Simulation summary

Li3AgBr3I in Cm by PBEsol → effective mass of electrons 0.35 m0
ordered Ta0.75Nb0.25S2 in R-3m, keeping the Ta3NbSe8 lattice by rVV10 (remark: without LO-TO splitting) → top zone-centre optical mode 335 1/cm